First-principles data

## gas-phase reaction Sn(NEtMe)4 + HF → SnF(NEtMe)3 + HNEtMe
transition-state theory on ωB97M-V//PBE0-D3(BJ) results
remark: not checked against measurements; the reactants first form a complex; the barrier from the reactants' complex may be much higher
log10 of the rate per molecule in s⁻¹ under 100 Pa of the co-reactant (300 °C): 6.3
log10 of the rate per molecule in s⁻¹ under 100 Pa of the co-reactant (400 °C): 5.6